First-principles data

1. alpha-Al2O3 [R-3c], N on O's site next to N on O's site, in its lowest form at each charge: r²SCAN (remark: not checked against measurements) relaxation volume ΔV_rel of the 0 charge state 4.0 Å³, rate of change of formation energy with (001) in-plane biaxial tensile strain at charge 0 -173 meV/%, lowest slope of formation energy vs. tensile strain among defect orientations, uniaxial stress along [100], charge 0 -88 meV/%, dE_f/dε for uniaxial stress ∥ [100] (ε > 0 in tension, q = 0, max. over orientations) -26 meV/%
2. magnesium monoxide [Fm-3m, No. 225], sheared along [-1-12] on (111), cell otherwise free to relax: r²SCAN ε⊥ (normal to the slip plane) at shear strain γ = 1.4% 0.0 %, ε⊥ (normal to the slip plane) at shear strain γ = 3.5% 0.1 %, ε⊥ (normal to the slip plane) at shear strain γ = 7% 0.4 %, ε⊥ (normal to the slip plane) at shear strain γ = 10.5% 0.9 %, ε⊥ (normal to the slip plane) at shear strain γ = 14% 1.6 %
3. gas-phase dissociation C6H6⁺ → Ph + H⁺, parent molecule: benzene: ωB97M-V//ωB97X-D3(BJ) (remark: not checked against measurements) E_diss at 0 K 9.20 eV
4. monoclinic hafnium(IV) oxide, Mn(Hf) center, -2 charge state, S = 5/2, symmetry close to C1: PBEsol on HSE06 geometries sum of Hf atomic spin populations 0.07 electrons, sum of Mn atomic spin populations 4.52 electrons, sum of O atomic spin populations 0.41 electrons
5. amorphous In-Ga-Zn oxide (In:Ga:Zn = 2:2:1), O atom (bonded to 2 In and 1 Ga at 1.85 to 2.16 Å), defect-free, quenched sample 7: LAK on r²SCAN geometries (remark: such values missed their lab check; a learned potential made the glass) ¹⁷O quadrupole coupling C_Q (eQV_zz/h) 3.81 MHz
6. WF* → W* + F* on W(110): harmonic transition-state theory on RPBE//rev-vdW-DF2 log10 k_fwd (s⁻¹) at 200 °C 0.5, log10 k_fwd (s⁻¹) at 300 °C 2.6, log10 k_fwd (s⁻¹) at 400 °C 4.1, log10 of the site-normalized backward rate constant in s⁻¹ at unit coverages, 300 °C 10.4
7. single gas-phase pair of neutral Kr and Cs atoms, lowest-energy state found, with respect to the isolated atoms: scalar-relativistic CCSD(T) (remark: not checked against measurements) two-body interaction energy at 0.9 Å separation 393.7 eV, two-body interaction energy at 1 Å separation 266.7 eV, two-body interaction energy at 1.1 Å separation 186.8 eV, two-body interaction energy at 1.2 Å separation 133.0 eV, two-body interaction energy at 1.3 Å separation 95.95 eV, two-body interaction energy at 1.4 Å separation 69.94 eV
8. amorphous oxide of In and Ga in the atomic ratio 1:1, O atom (bonded to 4 In; 2.84 Å from the defect) at interstitial H (charge -1; as H on metal; nearest metals In at 1.9 Å, In at 2.3 Å, In at 2.7 Å, In at 3.2 Å and Ga at 3.4 Å): HSE06 on r²SCAN geometries (remark: such values missed their lab check; a learned potential made the glass; usually not the lowest form at this charge) ¹⁷O quadrupole coupling C_Q (eQV_zz/h) -1.79 MHz
9. gas-phase ligand exchange WH2Cp2 + AlCl3 → WH2CpCl + AlCpCl2: r²SCAN-D4//ωB97X-D3(BJ) (remark: not checked against measurements) ΔHr(T = 298 K) 159.1 kJ mol⁻¹
10. gaseous WClBr4, name: tetrabromochlorotungsten: ωB97M-V//ωB97X-D3(BJ) W 5d character of the excess-electron orbital in the relaxed anion 66 %, Br 4p character of the excess-electron orbital in the relaxed anion 23 %, Cl 3p character of the excess-electron orbital in the relaxed anion 8 %, RMS orbital radius of the additional electron in the relaxed negative ion 1.8 Å
11. the reaction Hacac* → acac* + H* on Al/Sc-terminated Al3Sc(111), Hacac: acetylacetone (enol), acac: acetylacetonate: rev-vdW-DF2 (remark: this method missed its lab check) activation barrier relative to the adsorbed reactant 0.43 eV, transition-state energy relative to the gas-phase reactant -1.21 eV
12. t-phase ZrO2 (P42/nmc) with 6.25% Al (cation-site basis) and 1.56% compensating O vacancies (O-site basis), -3% biaxial strain relative to the polar phase's (111) plane, lowest-energy orientation for this phase, one Zr30Al2O63 SQS cell: r²SCAN+rVV10 (remark: this method missed its lab check; the tetragonal cell is distorted, and is tetragonal only on average; linear only in small fields) ⟨ε^S⟩, static relative permittivity 36.0, strain-clamped static relative permittivity normal to the film, c axis at about 55° to the normal 42.8, lowest principal static dielectric constant at constant strain 18.9, ε2^S (static, ε1^S ≤ ε2^S ≤ ε3^S, principal values) 36.3, largest principal static dielectric constant at fixed strain 52.7
13. gas-phase reaction BiCl2(OSiMe3) → BiCl2 + OSiMe3: ωB97M(2)//PBE0-D3(BJ) (remark: not checked against measurements) bond dissociation enthalpy at 298 K 333.0 kJ mol⁻¹
14. gas-phase reaction [Cu(iPr-fmd)]2 → 2 Cu(iPr-fmd), iPr-fmd: N,N'-diisopropylformamidinato: a collision-limit estimate on PBE0-D3(BJ) (remark: not checked against measurements; the functionals disagree widely) log10 of the upper limit to the high-pressure-limit rate constant (s⁻¹) at 200 °C -29.6, log10 of the upper limit to the high-pressure-limit rate constant (s⁻¹) at 300 °C -20.8, log10 of the upper limit to the high-pressure-limit rate constant (s⁻¹) at 400 °C -14.6
15. gas-phase reaction Hf(CH3)2Cp2 + cyclo[NHSiH2NHSiH2] → Hf(cyclo[NSiH2NHSiH2])(CH3)Cp2 + CH4, second reactant: a molecular model of a silazane ring of two Si; surface modeled: silicon nitride: transition-state theory with Eckart tunneling on PW6B95-D3(BJ)//ωB97X-D3(BJ) (remark: not checked against measurements; a structure keeps a stray imaginary mode) log10 of the bimolecular rate constant in cm³/(molecule·s) at 100 °C (high-pressure limit) -21.8, log10 of the bimolecular rate constant in cm³/(molecule·s) at 200 °C (high-pressure limit) -20.8, log10 of the bimolecular rate constant in cm³/(molecule·s) at 300 °C (high-pressure limit) -20.1, log10 of the bimolecular rate constant in cm³/(molecule·s) at 400 °C (high-pressure limit) -19.6
16. gaseous n-C4F9, name: nonafluorobutyl radical: ωB97M-V//ωB97X-D3(BJ) adiabatic IP 8.85 eV, adiabatic EA 2.15 eV
17. gas-phase reaction Se(NMe2)2 + NH3 → Se(NH2)(NMe2) + HNMe2: ωB97M(2)//ωB97M-V (remark: not checked against measurements; the barrier from the reactants' complex may be much higher) apparent enthalpy barrier of the single step at 298 K, relative to infinitely separated reactants 138.4 kJ mol⁻¹
18. Ag5Pb2O6 [P-31m, No. 162], after r2SCAN structural relaxation: r²SCAN + SOC + Boltzmann transport with a constant mean free path (remark: the same calculation in r2SCAN missed its lab check) ordinary RH at 295 K (H ∥ a, low-field limit, negative if electron-like) -7.12 ×10⁻¹⁰ m³/C, weak-field ordinary Hall constant at 295 K for a c-axis field (positive if hole-like) -12.8 ×10⁻¹⁰ m³/C, orientationally averaged weak-field ordinary Hall coefficient at 295 K -9.00 ×10⁻¹⁰ m³/C
19. monoclinic zirconium(IV) oxide [P2_1/c, No. 14], N(i) center, global-minimum configuration found for each charge state: r²SCAN (remark: not checked against measurements) V_rel (q = +1, EF = VBM) 2.2 Å³, ΔV_rel (q = +1, EF = EC) 2.3 Å³, dΔE_f/dε for (001) in-plane biaxial strain (positive in tension), q = +1, εF = 0 at the VBM -76 meV/%, formation energy change per unit tensile strain under [100] uniaxial stress, q = +1, EF at the valence band maximum 9 meV/%
20. gas-phase dissociative ionization e⁻ + Sn(OH)(dmamp) → Sn(dmamp)⁺ + OH + 2 e⁻, dmamp: 1-dimethylamino-2-methyl-2-propoxo: B2GP-PLYP-D3(BJ)//ωB97X-D3(BJ) (remark: not checked against measurements) Eth (thermochemical, 0 K) 9.41 eV
21. CH2OH adsorbed on Al-terminated θ-CuAl2(001): r²SCAN+rVV10//rev-vdW-DF2 (remark: the same calculation in rev-vdW-DF2 missed its lab check) ΔE_form with CH4, H2O and H2 gases as the energy reference 0.85 eV
22. boron nitride [P6_3mc, No. 186], glide on (0001) with slip vector 1/3[1-100], cut through the narrowly spaced double layer, i.e. the glide set: LDA on r²SCAN geometries (remark: not checked against measurements) unstable stacking fault energy γ_usf with relaxation only normal to the slip plane 3664 mJ/m², GSFE at full slip (normal relaxation only) -227 mJ/m²
23. ruthenium monoaluminide [Pm-3m, No. 221], vacancy-mediated tungsten diffusion, replacing aluminum, with an aluminum-site vacancy as its partner: RPBE on r²SCAN geometries (remark: the same calculation in r2SCAN missed its lab check; the vacancy wasn't relaxed in its final electronic state) Q at fixed vacancy concentration 4.23 eV
24. gas-phase dissociative electron attachment e⁻ + EtCOMe → CH3CO + C2H5⁻, parent molecule: 2-butanone: CCSD(T)//ωB97X-D3(BJ) (remark: not checked against measurements) Eth (thermochemical, 0 K) 3.76 eV
25. adsorbate-free Cu(111), O atom (in MoO2; bonded to Mo) of the adsorbed product of the step MoO2Cl* → MoO2* + Cl* (earlier: MoO2Cl2 dissociates at its bond to Cl), surface concentration Γ = 1.14 nm⁻²: r²SCAN ΔSCF on r²SCAN+rVV10 geometries (remark: its lab check passed, but had no case like this; the product may have lower forms) O 1s binding energy (referenced to the Fermi level, calibrated to one measured line) 529.12 eV
26. the reaction SiI2N(C(CH3)(NCH(CH3)2))(CH(CH3)2)* → SiIN(C(CH3)(NCH(CH3)2))(CH(CH3)2)* + I* on Si-terminated NiSi2(111): rev-vdW-DF2 breaking Si-I bond distance at the TS 2.88 Å, magnitude of the TS imaginary frequency with the slab atoms held fixed 46 cm⁻¹, net QTAIM charge on the adsorbate in the transition state -0.57 e, E_ZPE(TS) − E_ZPE(IS) -0.05 eV
27. S at the (10-11)[1-210] symmetric tilt grain boundary in hcp Ru, one solute atom per 0.66 nm²: RPBE (remark: only its sign in r2SCAN was checked against measurements) Rice-Wang strengthening energy per solute atom (positive = strengthening, negative = embrittling), solute in its most stable site on either fracture surface -3.95 eV
28. TiN(111), with a full layer of O in the places of the next N, and H on one O in three, carrying the product of Mo(CO)6 → Mo(CO)5* + CO, reaction Mo(CO)5* + H2 → Mo(CO)5(H2) (which leaves the surface), 0.93 nm² cell: optB88-vdW//r²SCAN+rVV10 (remark: not checked against measurements; the precursor's own reaction is doubtful) ΔE‡ (from the adsorbed state) 0.85 eV, apparent barrier (transition state vs. separated reactants) 0.71 eV, reaction energy with the products still adsorbed, referenced to the separated reactants 0.14 eV
29. Ta [Im-3m], free-standing 0.7 nm thick (110) film, 3 atomic layers, with 6.5 N atoms/nm² adsorbed in an ordered layer on the top face, 300 K, current along [001]: PBEsol + non-self-consistent spin-orbit coupling on rescaled r²SCAN geometries (remark: not checked against measurements) width-normalized ballistic conductance at ΔEF = -0.2 eV 10.7 G₀/nm, width-normalized ballistic conductance at ΔEF = -0.1 eV 10.1 G₀/nm, width-normalized ballistic conductance at ΔEF = +0.1 eV 9.56 G₀/nm, width-normalized ballistic conductance at ΔEF = +0.2 eV 10.2 G₀/nm
30. gaseous SiMeI, name: iodo(methyl)silicon: ωB97M-V without VV10//ωB97X-D3(BJ) (remark: not checked against measurements) mean electronic polarisability at zero frequency 12.2 Å³
31. a-InGaZnO (In:Ga:Zn = 3:1:2), O atom (bonded to 1 In, 1 Ga and 1 Zn; 3.56 Å from the defect) at interstitial H (charge +1; as a hydroxyl; nearest metals Zn at 2.3 Å, Ga at 2.4 Å, Zn at 2.7 Å, In at 2.8 Å and Ga at 2.9 Å): LAK on r²SCAN geometries (remark: such values missed their lab check; a learned potential made the glass) ¹⁷O quadrupole coupling C_Q (eQV_zz/h) -4.10 MHz
32. single gas-phase pair of neutral Zr and Bi atoms, lowest-energy state found, with respect to the isolated atoms: scalar-relativistic MP2 (remark: not checked against measurements; lacks spin-orbit coupling, which matters here) two-body interaction energy at 1.1 Å separation 197.9 eV, two-body interaction energy at 1.2 Å separation 133.3 eV, two-body interaction energy at 1.3 Å separation 90.47 eV, two-body interaction energy at 1.4 Å separation 61.37 eV, two-body interaction energy at 1.5 Å separation 41.54 eV, two-body interaction energy at 1.6 Å separation 28.03 eV